Relaxed structures from a DFT study of these cases:
- V on Si's site with added H near the interface of nitrided SiO2 on the polar faces of 4H-SiC
- V on Si's site near the interface of nitrided SiO2 on the polar faces of 4H-SiC

They can include metastable forms and reference structures, such as a clean host or a free molecule. Learned potentials proposed many of the starting structures, and made any amorphous part.

A periodic cell (C83H3N13O62Si121V, charge -2, net moment 1 μB), relaxed in r2SCAN:
283
Lattice="11.0972 0 0 -0.4268 11.089 0 -0.4669 -0.38 26.8402" pbc="T T T"
C 7.985 0.7 0.541
C 2.017 2.06 0.716
C 3.284 7.291 0.699
C 0.205 7.949 0.69
C 10.122 2.946 0.797
C 6.337 6.521 0.76
N 4.999 1.385 0.912
C 1.213 5.058 0.862
N 8.367 8.792 0.888
N 5.398 9.565 0.858
N 2.446 10.251 0.938
N 10.54 10.971 0.896
N 7.084 3.61 0.963
N 4.186 4.289 0.971
N 9.248 5.827 0.999
Si 9.722 1.143 1.31
Si 5.022 7.857 1.285
Si 1.991 8.551 1.337
Si 10.042 9.289 1.301
Si 7.091 10.018 1.259
Si 1.571 0.323 1.37
Si 6.68 1.897 1.356
Si 3.753 2.589 1.364
Si 0.755 3.336 1.427
Si 8.77 4.134 1.437
Si 5.839 4.782 1.437
Si 2.939 5.521 1.431
Si 8.047 7.081 1.408
Si 4.142 10.764 1.369
Si -0.161 6.249 1.472
C 1.575 0.382 3.25
C 9.679 1.135 3.213
C 6.705 1.861 3.242
C 4.99 7.778 3.201
C 1.99 8.5 3.231
C 10.123 9.239 3.209
C 7.126 10.033 3.185
C 3.709 2.594 3.256
C 0.742 3.336 3.292
C 8.826 4.091 3.298
C 5.852 4.834 3.299
C 2.877 5.567 3.295
C -0.125 6.292 3.317
C 7.973 7.059 3.277
C 4.141 10.737 3.251
Si 8.838 10.486 3.847
Si 6.275 0.145 3.868
Si 3.285 0.87 3.888
Si 0.298 1.602 3.884
Si 8.403 2.358 3.879
Si 5.426 3.095 3.895
Si 2.453 3.832 3.912
Si 10.541 4.567 3.916
Si 7.554 5.332 3.917
Si 4.581 6.065 3.905
Si 1.587 6.79 3.901
Si 9.684 7.541 3.902
Si 6.702 8.302 3.862
Si 3.707 9.013 3.863
Si 0.719 9.743 3.873
C 6.282 0.141 5.776
C 3.295 0.876 5.783
C 0.304 1.61 5.775
C 8.415 2.355 5.776
C 5.438 3.098 5.781
C 2.451 3.837 5.793
C 10.549 4.574 5.795
C 7.559 5.329 5.8
C 4.582 6.068 5.794
C 1.59 6.792 5.795
C 9.69 7.538 5.788
C 6.697 8.287 5.771
C 3.715 9.007 5.773
C 0.73 9.738 5.771
C 8.84 10.484 5.753
Si 1.585 0.373 6.403
Si 9.692 1.116 6.39
Si 6.711 1.863 6.411
Si 3.735 2.603 6.403
Si 0.735 3.34 6.401
Si 8.835 4.087 6.401
Si 5.854 4.827 6.419
Si 2.877 5.565 6.416
Si -0.126 6.307 6.407
Si 7.981 7.054 6.416
Si 4.997 7.789 6.42
Si 2.009 8.514 6.419
Si 10.12 9.259 6.407
Si 7.133 10.003 6.406
Si 4.147 10.734 6.41
C 1.587 0.37 8.285
C 9.686 1.114 8.264
C 6.706 1.867 8.304
C 3.744 2.609 8.272
C 0.73 3.348 8.274
C 8.827 4.094 8.277
C 5.849 4.827 8.31
C 2.878 5.563 8.299
C -0.133 6.314 8.287
C 7.981 7.05 8.311
C 4.993 7.783 8.316
C 2.006 8.511 8.313
C 10.119 9.26 8.295
C 7.13 9.999 8.305
C 4.146 10.731 8.304
Si -0.127 -0.103 8.939
Si 7.987 0.636 8.937
Si 4.995 1.369 8.939
Si 2.04 2.101 8.876
Si 10.097 2.842 8.864
Si 7.131 3.596 8.934
Si 1.161 5.098 8.895
Si 9.268 5.81 8.93
Si 6.273 6.551 8.946
Si 8.417 8.777 8.944
Si 4.146 4.326 8.951
Si 3.286 7.283 8.962
Si 0.294 8.03 8.95
Si 5.422 9.503 8.954
Si 2.439 10.232 8.965
C 2.077 2.191 10.689
C 10.086 2.845 10.716
C 10.887 -0.116 10.797
C 7.969 0.646 10.836
C 4.988 1.37 10.84
C 7.138 3.602 10.832
C 1.155 5.126 10.761
C 9.27 5.807 10.835
C 6.278 6.548 10.845
C 8.412 8.769 10.843
C 2.491 10.168 10.835
C 4.163 4.336 10.866
C 3.283 7.259 10.873
C 0.28 8.027 10.862
C 5.431 9.488 10.86
Si 0.741 3.345 11.152
Si 9.704 1.143 11.429
Si 6.689 1.876 11.444
Si 8.867 4.067 11.434
Si 7.989 7.049 11.44
Si 3.697 2.607 11.463
Si 5.869 4.829 11.478
Si 2.846 5.538 11.489
Si -0.122 6.293 11.485
Si 4.987 7.757 11.494
Si 1.992 8.504 11.492
Si 10.119 9.295 11.475
Si 7.129 10.004 11.458
Si 4.136 10.723 11.473
V 1.589 0.435 11.586
C 0.741 3.3 12.886
C 9.728 1.173 13.34
C 6.685 1.886 13.321
C 8 7.058 13.313
C 3.685 2.604 13.4
C 8.902 4.053 13.359
C 5.905 4.833 13.398
C 2.826 5.502 13.433
C -0.129 6.254 13.444
C 4.97 7.725 13.424
C 1.965 8.49 13.398
C 10.123 9.312 13.407
C 7.119 10.012 13.355
C 4.134 10.715 13.388
C 1.583 0.422 13.757
Si 8.415 2.358 13.924
Si 2.212 3.735 13.9
Si -0.369 4.381 13.894
Si 7.661 5.328 13.925
Si 3.682 8.983 13.946
Si 8.821 10.556 13.947
Si 6.261 0.16 13.957
Si 0.366 1.826 13.961
Si 5.422 3.127 13.992
Si 9.682 7.585 13.963
Si 6.702 8.267 13.976
Si 3.322 0.884 14.088
Si 4.552 5.965 14.053
Si 1.565 6.728 14.083
Si 0.722 9.759 14.136
C 0.722 3.351 15.209
H 6.716 8.258 15.459
O 8.414 2.199 15.573
O 7.938 5.441 15.552
O 3.492 8.909 15.579
O 8.591 10.737 15.597
N 6.343 0.412 15.711
O 3.703 0.985 15.706
O 4.557 5.687 15.705
N 9.512 7.752 15.688
N 5.418 3.117 15.765
N 1.627 6.755 15.882
N 0.742 9.373 15.885
Si 7.964 0.757 16.194
Si 5.124 1.482 16.321
H 0.704 3.351 16.299
Si 2.14 8.391 16.313
Si 8.982 6.301 16.437
Si 5.018 4.499 16.729
O 10.339 5.415 16.739
Si -0.617 8.733 16.734
Si 0.604 6.219 17.19
O 6.112 5.173 17.738
O 7.962 0.872 17.781
O 3.916 3.928 17.829
O 8.224 6.762 17.765
O 0.019 7.637 17.77
O 2.614 8.351 17.844
O 4.991 1.548 17.948
O 9.749 9.647 17.863
Si 6.873 6.35 18.53
O 1.158 5.62 18.626
O 5.96 7.682 18.695
O 0.29 0.63 18.817
Si 4.02 2.591 18.752
O 2.548 1.951 18.942
Si 10.013 10.457 19.226
Si 7.637 0.392 19.276
O 6.043 10.345 19.326
Si 2.479 8.823 19.363
O 2.073 10.388 19.355
Si 1.738 0.715 19.547
Si 5.546 8.843 19.745
O 9.015 -0.23 19.811
O 7.426 5.817 19.948
Si 0.679 6.36 20.029
O 3.957 8.781 20.012
O 7.408 1.738 20.139
O 10.135 6.215 20.127
O 1.444 7.814 20.114
O 4.607 2.829 20.233
O -0.372 9.8 20.568
Si 8.797 5.524 20.759
O 8.918 3.895 20.868
O 1.435 0.854 21.149
O 6.244 8.45 21.143
Si 7.911 2.709 21.346
O 1.177 5.634 21.397
Si 5.117 2.621 21.748
Si 0.218 10.677 21.825
O 6.541 3.385 21.909
O 5.431 1.076 22.147
O 8.563 6.141 22.224
O 7.605 10.422 22.165
O 8.648 1.836 22.496
Si 6.61 9.207 22.508
O 10.531 0.061 22.761
O 3.975 3.12 22.76
O 1.269 9.913 22.792
Si 8.974 0.331 23.009
Si 1.276 5.781 23.002
O 5.306 9.812 23.235
O 2.321 6.931 23.438
Si 5.284 0.242 23.532
Si 7.721 6.605 23.503
O 7.331 8.16 23.459
O 1.825 4.376 23.553
O 6.389 5.7 23.662
O -0.118 6.122 23.729
O 3.722 0.232 23.863
Si 3.175 3.661 24.049
Si 2.038 10.366 24.158
O 8.627 0.007 24.569
O 4.577 7.315 24.646
O 6.154 0.866 24.761
O 4.194 4.68 24.778
Si 5.287 5.866 24.829
O 8.628 6.529 24.813
Si 2.983 7.525 24.785
O 2.579 9.064 24.916
O 1.5 0.137 25.112
O 2.636 2.528 25.063
Si 10.119 6.046 25.107
O -0.062 2.152 25.196
O 8.272 2.363 25.335
O 9.977 4.46 25.444
Si 7.609 0.861 25.528
Si 1.411 1.652 25.694
Si 9.732 2.906 25.83
O 2.53 6.706 26.111
O -0.29 7.147 26.111
O 6.118 5.888 26.2
H 0.794 4.684 26.612

A periodic cell (C83H3N13O62Si121V, charge -3, net moment 2 μB), relaxed in r2SCAN:
283
Lattice="11.0972 0 0 -0.4268 11.089 0 -0.4669 -0.38 26.8402" pbc="T T T"
C 7.987 0.701 0.539
C 2.017 2.061 0.717
C 3.285 7.293 0.701
C 0.205 7.95 0.692
C 10.121 2.948 0.798
C 6.337 6.521 0.762
N 4.997 1.389 0.908
C 1.215 5.058 0.86
N 8.368 8.793 0.888
N 5.4 9.563 0.855
N 2.449 10.252 0.936
N 10.542 10.971 0.894
N 7.085 3.609 0.962
N 4.187 4.291 0.968
N 9.248 5.829 0.995
Si 9.724 1.143 1.309
Si 5.024 7.858 1.289
Si 1.993 8.554 1.341
Si 10.042 9.291 1.305
Si 7.09 10.023 1.266
Si 1.572 0.321 1.373
Si 6.679 1.891 1.36
Si 3.754 2.592 1.365
Si 0.755 3.337 1.431
Si 8.77 4.135 1.44
Si 5.84 4.782 1.44
Si 2.941 5.522 1.433
Si 8.048 7.083 1.41
Si 4.151 10.766 1.373
Si -0.161 6.248 1.473
C 1.577 0.383 3.249
C 9.681 1.135 3.211
C 6.708 1.863 3.241
C 4.992 7.779 3.202
C 1.992 8.5 3.23
C 10.124 9.24 3.208
C 7.129 10.033 3.187
C 3.711 2.595 3.254
C 0.743 3.337 3.291
C 8.827 4.093 3.297
C 5.852 4.836 3.298
C 2.879 5.568 3.294
C -0.124 6.294 3.316
C 7.974 7.059 3.277
C 4.142 10.738 3.25
Si 6.277 0.146 3.868
Si 3.287 0.871 3.892
Si 0.299 1.603 3.887
Si 8.404 2.36 3.883
Si 5.43 3.096 3.898
Si 2.454 3.832 3.914
Si 10.541 4.569 3.916
Si 7.554 5.331 3.92
Si 4.582 6.067 3.907
Si 1.588 6.79 3.905
Si 9.684 7.543 3.906
Si 6.704 8.304 3.866
Si 3.708 9.015 3.867
Si 0.722 9.744 3.875
Si 8.838 10.486 3.851
C 6.283 0.142 5.774
C 3.296 0.876 5.781
C 0.305 1.61 5.773
C 8.417 2.356 5.775
C 5.44 3.099 5.779
C 2.451 3.837 5.791
C 10.548 4.575 5.791
C 7.559 5.329 5.8
C 4.582 6.068 5.795
C 1.59 6.791 5.793
C 9.69 7.539 5.788
C 6.698 8.287 5.773
C 3.715 9.007 5.772
C 0.731 9.738 5.769
C 8.841 10.485 5.753
Si 1.587 0.373 6.41
Si 9.694 1.117 6.396
Si 6.712 1.863 6.414
Si 3.737 2.603 6.406
Si 0.734 3.341 6.402
Si 8.835 4.087 6.405
Si 5.854 4.827 6.425
Si 2.877 5.564 6.422
Si -0.126 6.307 6.411
Si 7.981 7.055 6.421
Si 4.996 7.79 6.426
Si 2.01 8.514 6.423
Si 10.122 9.261 6.413
Si 7.133 10.005 6.412
Si 4.149 10.735 6.415
C 1.589 0.37 8.283
C 9.689 1.115 8.265
C 6.708 1.868 8.301
C 3.748 2.608 8.267
C 0.729 3.35 8.265
C 8.828 4.095 8.276
C 5.849 4.827 8.311
C 2.879 5.561 8.3
C -0.132 6.314 8.286
C 7.982 7.052 8.312
C 4.994 7.784 8.317
C 2.007 8.508 8.308
C 10.122 9.261 8.294
C 7.132 10 8.305
C 4.148 10.732 8.301
Si 7.99 0.638 8.942
Si 4.996 1.369 8.943
Si 2.041 2.105 8.878
Si 10.099 2.842 8.867
Si 7.132 3.596 8.937
Si 1.161 5.096 8.899
Si 9.269 5.811 8.933
Si -0.123 -0.102 8.955
Si 4.146 4.32 8.964
Si 6.273 6.552 8.951
Si 3.286 7.282 8.968
Si 0.296 8.032 8.953
Si 8.421 8.78 8.951
Si 5.423 9.507 8.966
Si 2.441 10.23 8.973
C 2.078 2.223 10.67
C 10.086 2.848 10.716
C 10.88 -0.117 10.795
C 7.969 0.651 10.837
C 4.992 1.371 10.835
C 7.138 3.603 10.833
C 1.154 5.13 10.762
C 9.27 5.808 10.835
C 6.279 6.55 10.846
C 8.416 8.768 10.846
C 2.504 10.144 10.821
C 4.166 4.326 10.872
C 3.285 7.253 10.874
C 0.281 8.029 10.862
C 5.433 9.495 10.865
Si 0.744 3.344 11.151
Si 9.713 1.138 11.427
Si 6.685 1.875 11.442
Si 8.868 4.067 11.432
Si 7.989 7.052 11.44
Si 3.673 2.566 11.479
Si 5.864 4.828 11.476
Si 2.854 5.53 11.486
Si -0.121 6.298 11.482
Si 4.987 7.765 11.491
Si 1.995 8.509 11.488
Si 10.128 9.308 11.473
Si 7.129 10.005 11.457
Si 4.1 10.74 11.483
V 1.63 0.458 11.634
C 0.742 3.296 12.887
C 9.724 1.175 13.338
C 6.68 1.887 13.322
C 8.001 7.059 13.315
C 3.687 2.625 13.414
C 8.902 4.055 13.358
C 5.907 4.835 13.398
C 2.824 5.507 13.43
C -0.13 6.256 13.441
C 4.971 7.725 13.423
C 1.964 8.495 13.402
C 10.123 9.313 13.411
C 7.124 10.014 13.354
C 4.141 10.708 13.395
C 1.567 0.426 13.822
Si 8.412 2.358 13.917
Si 2.215 3.739 13.901
Si -0.368 4.381 13.889
Si 7.66 5.329 13.92
Si 3.685 8.986 13.948
Si 8.824 10.558 13.944
Si 6.259 0.154 13.955
Si 3.311 0.886 14.043
Si 0.364 1.825 13.973
Si 5.418 3.132 13.992
Si 4.552 5.966 14.046
Si 9.682 7.587 13.958
Si 6.701 8.27 13.971
Si 1.565 6.73 14.074
Si 0.72 9.769 14.146
C 0.717 3.364 15.21
H 6.717 8.258 15.456
O 8.417 2.203 15.572
O 7.932 5.439 15.552
O 3.495 8.894 15.585
O 8.599 10.738 15.599
N 6.351 0.409 15.713
O 3.714 0.989 15.684
O 4.56 5.687 15.704
N 9.515 7.743 15.691
N 5.433 3.117 15.77
N 1.622 6.744 15.882
N 0.743 9.36 15.9
Si 7.969 0.759 16.185
Si 5.123 1.477 16.306
H 0.696 3.371 16.301
Si 2.141 8.379 16.309
Si 8.978 6.295 16.433
Si 5.018 4.495 16.72
Si -0.615 8.72 16.737
O 10.329 5.407 16.753
Si 0.601 6.21 17.186
O 6.104 5.17 17.745
O 7.973 0.873 17.777
O 3.915 3.926 17.826
O 8.221 6.757 17.765
O 0.016 7.624 17.781
O 2.616 8.331 17.845
O 4.992 1.542 17.942
O 9.743 9.629 17.872
Si 6.869 6.349 18.524
O 1.155 5.611 18.628
Si 4.019 2.583 18.735
O 5.958 7.683 18.693
O 0.285 0.622 18.814
O 2.545 1.944 18.93
Si 10.007 10.45 19.224
Si 7.638 0.393 19.264
O 6.044 10.345 19.323
O 2.069 10.379 19.349
Si 2.478 8.815 19.356
Si 1.737 0.708 19.533
Si 5.544 8.845 19.74
O 9.014 -0.225 19.814
O 7.419 5.822 19.95
Si 0.675 6.359 20.021
O 3.956 8.783 20.012
O 7.401 1.737 20.134
O 10.13 6.215 20.129
O 1.445 7.811 20.118
O 4.595 2.819 20.226
O -0.378 9.799 20.572
Si 8.791 5.525 20.755
O 8.911 3.894 20.864
O 1.439 0.852 21.139
O 6.242 8.453 21.139
Si 7.902 2.709 21.338
O 1.169 5.634 21.395
Si 5.109 2.618 21.738
Si 0.217 10.682 21.82
O 6.531 3.387 21.898
O 5.432 1.076 22.145
O 8.561 6.135 22.224
O 7.613 10.416 22.167
O 8.634 1.837 22.492
Si 6.61 9.205 22.505
O 10.533 0.079 22.754
O 3.97 3.117 22.754
O 1.265 9.919 22.793
Si 8.974 0.335 23.007
Si 1.27 5.782 22.998
O 5.308 9.815 23.232
O 2.312 6.933 23.437
Si 5.287 0.244 23.532
O 1.823 4.378 23.549
Si 7.72 6.6 23.503
O 7.325 8.154 23.456
O 6.389 5.693 23.663
O -0.123 6.121 23.728
O 3.724 0.234 23.86
Si 3.171 3.66 24.044
Si 2.038 10.37 24.157
O 8.631 0.01 24.567
O 4.573 7.311 24.628
O 6.159 0.866 24.758
O 4.193 4.677 24.77
Si 5.284 5.865 24.827
O 8.627 6.529 24.813
Si 2.981 7.525 24.782
O 2.582 9.066 24.909
O 1.501 0.139 25.11
O 2.633 2.528 25.057
Si 10.118 6.045 25.11
O -0.062 2.153 25.197
O 8.274 2.364 25.331
O 9.976 4.459 25.439
Si 7.613 0.861 25.533
Si 1.41 1.653 25.698
Si 9.732 2.906 25.834
O 2.534 6.71 26.11
O -0.291 7.147 26.109
O 6.11 5.894 26.198
H 0.797 4.685 26.611
